LDA+U run on TiGeO₄ [Cmmm, No. 65] finished: E − E(I4̄m2) = -77.59 meV per atom